CoFe2MnNi2 [Pmmm] by PBEsol → ρ_calc 8.506 g/cm^3, mean nearest-neighbour distance 2.457 Å, unit-cell parameter a 2.633 Å, lattice constant b 3.242 Å, unit-cell parameter c 7.845 Å, average Co-site bond length (12 nearest neighbors) 2.496 Å
FeCoPdNi [P2/m] by PBEsol → ρ_calc 9.805 g/cm^3, mean nearest-neighbour distance 2.532 Å, unit-cell parameter a 4.341 Å, lattice constant b 2.607 Å, unit-cell parameter c 4.401 Å, β (conventional cell) 107.9 degrees